DFT results

compound, case, method, remark, "highest local vibrational mode frequency of the defect (harmonic, frozen host) [cm⁻¹]", net Bader charge of that chlorine atom [e]
chlorine incorporated in place of oxygen in the amorphous InGaZnO4 network, "charge +1, as a chloride ion, with Cl bonded to In at 2.48 Å, Zn at 2.51 Å, In at 2.59 Å", r²SCAN, a learned potential made the glass, 278, -0.60